DFT results

GGA-PBEsol gives K2NiF4-type SnBa2O4 (remark: doubtful: it includes the strain energy of another functional's geometry) a formation energy per atom of -2.4 eV/atom.
WC predicts that NbTa2C3 (space group P-3m1, no. 164) has a formation energy per atom of -0.7 eV/atom.
GGA-PBEsol gives Pd2BaCTe (space group P4mm, no. 99) a formation energy per atom of -0.1 eV/atom.
rev-vdW-DF2 gives ordered Sn0.5Ge0.5Te (space group Pmc2_1, no. 26) a formation energy per atom of -0.2 eV/atom.
MACE-MPA-0 (machine-learned potential) gives ZnPbH4 (space group P4/mmm, no. 123) (remark: doubtful: it relaxed to a cell whose proportions differ from the given one's by over 8%) a formation energy per atom of 0.5 eV/atom.
GGA-PBEsol gives MoNb (space group R-3m, no. 166) a formation energy per atom of 0.3 eV/atom.
GGA-PBE predicts that Co4Mn2PdNiO8 (space group C2/m, no. 12) has a formation energy per atom of -0.9 eV/atom.
vdW-DF-C09 gives multilayer Ti3C2 MXene (remark: doubtful: it includes the strain energy of another functional's geometry) a formation energy per atom of -0.8 eV/atom.
r2SCAN+D3(BJ) gives Na6PBi (space group P-6m2, no. 187) (remark: doubtful: it includes the strain energy of another functional's geometry) a formation energy per atom of -0.5 eV/atom.
MS2 predicts that TiNiGeSi (space group Pmn21) (remark: doubtful: it includes the strain energy of another functional's geometry) has a formation energy per atom of -0.4 eV/atom.
r²SCAN predicts that Al5W (space group P6_322, no. 182) (remark: doubtful: it includes the strain energy of another functional's geometry) has a formation energy per atom of -0.2 eV/atom.
Experiment gives AlAs (F-43m) a formation enthalpy of -28 kcal/mol. PET-OMat-S (machine-learned potential) gives NiAs-type AlAs a formation energy per atom of -0.2 eV/atom.
SevenNet-l3i5 (machine-learned potential) predicts that Pb2ZrSnO6 (space group R3m) has a formation energy per atom of -1.9 eV/atom.
SevenNet-l3i5 (machine-learned potential) gives Pb2SbTaO6 (space group Fm-3m, no. 225) a formation energy per atom of -1.6 eV/atom.
GGA-PBEsol gives VW2Ge3Si3 (space group I4mm) a formation energy per atom of -0.3 eV/atom.
SevenNet-0 (machine-learned potential) gives PbSrRb2Br6 (space group P2_1/c, no. 14) a formation energy per atom of -1.8 eV/atom.
MACE-MPA-0 (machine-learned potential) predicts that ZrTaV2Si4 (space group Pmmm) has a formation energy per atom of -0.3 eV/atom.
In experiments on TiCdO3 (phase not stated), the formation enthalpy is -1231.8 kJ/mol (298 K). GGA-PBEsol gives TiCdO3 (space group R3c, no. 161) a formation energy per atom of -2.3 eV/atom.
GGA-PBE gives ordered Sn0.25Si0.75C (space group Amm2, no. 38) a formation energy per atom of 0.1 eV/atom.
PET-OMat-S (machine-learned potential) predicts that MoCrTa2P4 (space group Pm, no. 6) has a formation energy per atom of -0.6 eV/atom.
SevenNet-l3i5 (machine-learned potential) gives C7Si3 (space group R3m, no. 160) a formation energy per atom of 0.5 eV/atom.
GGA-PBE predicts that Al3ZnPd12 (space group P4/mmm, no. 123) has a formation energy per atom of -0.5 eV/atom.
GGA-PBEsol gives ordered Sc0.5In0.25Al0.25N (space group P2/m, no. 10) a formation energy per atom of -1.2 eV/atom.
GGA-PBE gives ordered AlSb0.5As0.5 (space group P-4m2, no. 115) (remark: doubtful: it includes the strain energy of another functional's geometry) a formation energy per atom of -0.3 eV/atom.